Simulation summary

beta-Si3N4, In on the Si site, 1 in 12
functional: GGA-PBEsol
energy of substitution: 5.92 eV

Li2CoCl4 (Cmmm), Sb substituting for Co, 1 in 4
functional: r²SCAN
remark: doubtful: it includes the strain energy of another functional's geometry
energy of substitution: 0.90 eV

InGaAlN3 (Imm2, No. 44), Cd on the In site, 1 in 5
functional: PET-OMat-S+D3(BJ) (machine-learned potential)
energy of substitution: 1.76 eV

beta-GaS (P63/mmc, No. 194), P on the S site, 1 in 16
functional: SevenNet-0+D3(BJ) (machine-learned potential)
energy of substitution: 1.48 eV

nevskite (BiSe), Sb on the Bi site (site 2 of 3), 1 in 18
functional: PBE+D3(BJ)
energy of substitution: 0.33 eV

AuCuSnBi (P3m1, No. 156), In on the Sn site, 1 in 9
functional: GGA-PBE
energy of substitution: -0.01 eV

SnGe3Se8 (P-4), In substituting for Ge (site 1 of 2), 1 in 6
functional: PW91
remark: doubtful: it includes the strain energy of another functional's geometry
energy of substitution: 0.41 eV

ZrSi2 (C2/c, No. 15), Mo on the Zr site, 1 in 10
functional: PET-OMat-S (machine-learned potential)
energy of substitution: 1.70 eV

CSi3 (Pm, No. 6), As on the Si site (site 9 of 9), 1 in 18
functional: optB86b-vdW
remark: doubtful: it includes the strain energy of another functional's geometry
energy of substitution: 1.18 eV

TaWMo3P5 (P3m1, No. 156), C on the P site (site 4 of 5), 1 in 20
functional: LDA
energy of substitution: 2.08 eV

Al5P2As3 (R3m, No. 160), Si on the Al site (site 3 of 5), 1 in 15
functional: PBEsol+D3(BJ)
remark: doubtful: it includes the strain energy of another functional's geometry
energy of substitution: 1.48 eV

InGa3Se4 (P3m1, No. 156), Sn on the In site, 1 in 4
functional: LDA
remark: doubtful: it includes the strain energy of another functional's geometry
energy of substitution: 1.20 eV

ZrTi3N4 (Cmmm), Mo substituting for Zr, 1 in 4
functional: PET-OMat-S (machine-learned potential)
energy of substitution: 2.59 eV

ZrTi3Si4 (Cmc21, No. 36), As on the Si site (site 3 of 3), 1 in 16
functional: r²SCAN
energy of substitution: 0.29 eV

NaLiBa2H6 (Fm-3m, No. 225), Cd on the Na site, 1 in 4
functional: PET-OMat-S (machine-learned potential)
energy of substitution: 0.88 eV

altaite (PbTe), Bi on the Pb site, 1 in 16
functional: LDA
remark: doubtful
energy of substitution: 0.71 eV

IrPdGe (P4/nmm, No. 129), Pb on the Ge site, 1 in 8
functional: r²SCAN
energy of substitution: 1.57 eV

Pt2GeSi (Pm, No. 6), In on the Ge site (site 4 of 4), 1 in 8
functional: PET-MAD-S 1.6 (machine-learned potential)
energy of substitution: -0.26 eV

SiGe3N4O2 (P1, No. 1), Se on the N site (site 2 of 4), 1 in 12
functional: GGA-PBE
energy of substitution: 3.44 eV

HfTiC (Cmmm, No. 65), vanadium on the Ti site, 1 in 8
functional: r²SCAN
energy of substitution: 0.37 eV

Mo2S3Se (R3m), V substituting for Mo (next to 6 S), 1 in 8
functional: LDA
remark: doubtful: it includes the strain energy of another functional's geometry
energy of substitution: -0.28 eV

SnGeSi3 (R3m, No. 160), In on the Sn site (site 2 of 2), 1 in 6
functional: GGA-PBEsol
remark: doubtful: it relaxed to a cell whose proportions differ from the given one's by over 8%
energy of substitution: 0.45 eV

Ge2Si3 (Cm, No. 8), As on the Si site (site 4 of 6), 1 in 18
functional: PET-OMAD-S (machine-learned potential)
energy of substitution: 0.41 eV

Ni3Al5 (C2/m, No. 12), Cd on the Al site (next to 7 Al and 5 Ni), 1 in 20
functional: PET-OMat-S (machine-learned potential)
energy of substitution: 1.22 eV